First-principles data

crystal & space group & functional & long-wavelength limit of the optical refractive index n∞ & optical dielectric constant & 589 nm refractive index & zero-frequency electronic birefringence Δn(0) & optical anisotropy Δn (589 nm) & reciprocal dispersive power \\
\hline
KBe2AlF8 & R-3m & r2SCAN shifted to the HSE06 gap & 1.32 & 1.73 & 1.32 & 0.001 & 0.001 & 140 \\